Crystal & Symmetry & System & Method & Remark & Result \\
\hline
C10H7BF2N2O2 & P-1 & - & r²SCAN+rVV10 shifted to the HSE06 gap & - & V_d 9.0 \\
Mg1 Pa1 Rb2 S4 & P2/m & - & r²SCAN+rVV10 & - & per-atom electron population of the occupied Rb(4p) states 6.0; mean energy of the filled rubidium 4p states measured from the valence band edge -12.35 eV; per-atom electron population of the occupied Pa(6d) states 2.4; per-atom electron population of the occupied Pa(5f) states 1.8; mean energy of the filled protactinium 5f states measured from the valence band edge -1.36 eV; per-atom electron population of the occupied S(3p) states 4.9 \\
ordered Hf0.5Ti0.5O2 & P-1 & Ti self-interstitial & r²SCAN with HSE06 band edges & further charges may be stable & (+/0) level's depth below the conduction band minimum 0.83 eV \\
Ir1 Li1 Lu2 O6 & P2_1/c & - & r2SCAN & - & V_zz at the Ir nucleus 25.1 ×10²¹ V/m²; EFG asymmetry (Ir) 0.28; absolute value of the nuclear quadrupole coupling constant of iridium 495 MHz; highest Ir NQR frequency 251 MHz \\
CaYB & Cmcm & - & r2SCAN & - & magnetization M 0.00 μB per atom \\
K(110) on BaF2(111) (fluorite structure) & - & - & r²SCAN+rVV10 & this method failed a lab check: a work of adhesion's change between two substrates & Young contact angle θ_Y 54 degrees \\
Fe2 Pt2 Rh1 & C2/m & - & r²SCAN with spin–orbit coupling & - & m_orb(Fe) for M ∥ b 0.076 μ_B; m_orb(Rh) for M ∥ b 0.039 μ_B; m_orb(Pt) for M ∥ b 0.086 μ_B; m_orb(Fe) for M ∥ [1 0 0.41] 0.093 μ_B; m_orb(Rh) for M ∥ [1 0 0.41] 0.039 μ_B; m_orb(Pt) for M ∥ [1 0 0.41] 0.096 μ_B \\
Co1 Ga1 Ni1 Sc2 & Imm2 & - & r²SCAN with spin–orbit coupling & - & magnetic anisotropy energy density 0.034 MJ/m³; magnetocrystalline anisotropy energy 0.017 meV per magnetic atom \\